Computed values

* melt-quenched amorphous InGaZnO4 (quench rate 3 K/ps), O atom (bonded to 1 In, 1 Ga and 2 Zn; 3.31 Å from the defect) at an O vacancy (charge 0; the missing O was bonded to 1 In, 1 Ga and 1 Zn; nearest metals Ga at 1.5 Å, Zn at 1.8 Å, In at 1.8 Å, In at 3.4 Å and Zn at 3.4 Å): HSE06 on r²SCAN geometries (remark: such values missed their lab check; a learned potential made the glass) quadrupole coupling C_Q of ¹⁷O 2.84 MHz